Computed values

the second intermediate in the aqueous cleavage of the Si-O bond of Si(OH)2-O in the ring Si(OH)2O(SiH2O)4 (a cluster model of SiO2) by H3PO4 (3 further explicit waters, etchant at 1 mol/L, associative path; at this point: adduct) was studied in B3LYP-D4/C-PCM, where its Si-O bond distance (bond to the leaving group) equals 2.004 Å.

Within r2SCAN+rVV10, one CO2 molecule in amorphous silicon oxycarbide with 9% C and no H (modelled as Si42C10O64) (at one cell's bottleneck, centred 2.83 Å from the nearest atom of the undisturbed glass, closest contact C to O 2.84 Å) (remark: the glass is a bond-switching model; for the intact gas, which may also react with the glass; one of the path's saddles is unconfirmed, so the barrier may be too low) is found to have a length of the jump through the saddle point of 2.8 Å, a greatest start-to-end displacement of an atom of the glass matrix in the activated hop of 0.0 Å, an Em of that single hop from its higher-energy site (coarser settings) of 0.07 eV and a diffusion barrier of that individual hop from its more stable site, with coarser settings of 0.13 eV.

A Si substitutional on Al (Si(Al)) in α-AlF3 (R-3c) (with the pure elements as reservoirs) was studied in rev-vdW-DF2 with HSE06 band edges (remark: not checked against measurements), where its E_form (EF at midgap) equals 2.40 eV and its thermodynamically stable charge state at EF = E_VBM + Eg/2 equals 1 e.

Within transition-state theory on r2SCAN-D4//PBE0-D3(BJ), the gas-phase reaction Sn(OMe)2 → SnH(OMe) + HCHO (remark: not checked against measurements; the saddle lies below the separated products) is found to have a log10 k_uni (s⁻¹) in the high-pressure limit at 200 °C of -3.2, a log10 k_uni (s⁻¹) in the high-pressure limit at 300 °C of -0.2 and a log10 k_uni (s⁻¹) in the high-pressure limit at 400 °C of 1.8.

Cr on In's site in bixbyite In2O3 (Ia-3) (charge +1, spin 1, on the In site with 6 O at a mean 2.19 Å, about C2 symmetry, nucleus: In with 6 O at 2.16 to 2.30 Å, 3.35 Å from the atom with the most spin, mean of 2 alike) was studied in DD-PBE0 on HSE06 geometries, where its CQ(¹¹⁵In) equals 198 MHz and its Voronoi spin population of the atom equals 0.004 electrons.

gaseous GeCl2I (name: dichloroiodogermyl radical) was studied in binary-encounter-Bethe (BEB) theory on Hartree-Fock orbitals with an ωB97M-V threshold (remark: not checked against measurements), where its Maxwellian electron-impact ionization rate coefficient at Te = 2 eV equals 4.2e-16 m³/s, its Maxwellian electron-impact ionization rate coefficient at Te = 3 eV equals 3.5e-15 m³/s, its Maxwellian electron-impact ionization rate coefficient at Te = 5 eV equals 2.2e-14 m³/s and its Maxwellian electron-impact ionization rate coefficient at Te = 10 eV equals 1.1e-13 m³/s.

Within r2SCAN on HSE06 geometries, a Zn substitutional on Si (Zn(Si)) in 4H-SiC (4H polytype, charge +1, spin 3/2, on the hexagonal site of Si, about C3v symmetry, nucleus: Si with 4 C at 1.87 to 1.89 Å, 1.87 Å from the atom with the most spin, mean of 6 alike) is found to have a Voronoi spin population of the atom of 0.006 electrons.

Within PBE0-D3(BJ), the gas-phase reaction WOBr4 + H2 → W(O)HBr3 + HBr (remark: not checked against measurements) is found to have a Δ‡H (one step, 298 K, from separated reactants) of 96.5 kJ mol⁻¹ and a single-step activation entropy from isolated reactants at T = 298 K, p = 1 bar of -116 J/(mol K).

Within HSE06 on r2SCAN+rVV10 geometries, antipolar orthorhombic (Pbca) HfO2 with La on 6.25% of the cation sites and Mo on 3.12% of the cation sites (stress-free, one quasi-random Hf29La2MoO64 cell) (remark: not checked against measurements) is found to have an energy referenced to the polar Pca21 structure of -10.1 meV per formula unit.

cyclo[CH2CH2CHCHCH]/MoSi2(10-11) (hexagonal, Si termination) was studied in rev-vdW-DF2, where its shortest adsorbate-to-substrate C–Si bond distance equals 1.92 Å and its maximum C-C bond length within the adsorbate equals 1.57 Å.

Within GGA-PBEsol, Al:ZrO2 in the antipolar Pbca phase, 6.25 cation% Al, with compensating V_O on 1.56% of O sites (clamped to the polar phase's (001) plane at +3% biaxial strain, in its own lowest orientation, one quasi-random Zr30Al2O63 cell) (remark: not checked against measurements) is found to have an energy difference with respect to the film in the monoclinic phase of 105.7 meV per formula unit.

Fe in an interstitial position (Fe(i)) in monoclinic HfO2 (charge +3, spin 3/2, about Ci symmetry, nucleus: Fe with 4 O at 1.81 to 1.85 Å and 2 Hf at 2.58 to 2.59 Å, part of the defect and with the most spin) was studied in r2SCAN on HSE06 geometries, where its Voronoi spin population of the atom equals 2.683 electrons.